Computed values

Lu substituting for Y in MgY2Rh4P3 (C222) (1 in 6) was studied in r2SCAN, where its electronic density of states near the Fermi level (within about 0.4 eV) equals 0.405 states/eV per atom.

The point defect V<sub>Y</sub><sup>0</sup> in MgY<sub>3</sub>N (Pm-3m) (40-atom cell) was studied in HSE06, where its electronic density of states near the Fermi level (within about 0.4 eV) equals 0.638 states/eV per atom.

A sheet of PdNb<sub>2</sub>S<sub>6</sub> (C2/m) (2 layers) was studied in r2SCAN, where its E<sub>vac</sub> − E<sub>F</sub> equals 5.72 eV.

The point defect Sn<sub>Ge</sub><sup>0</sup> (site 6 of 6) in SnGe<sub>3</sub> (R3m) (32-atom cell) was studied in LDA, where its electronic density of states near the Fermi level (within about 0.4 eV) equals 0.084 states/eV per atom.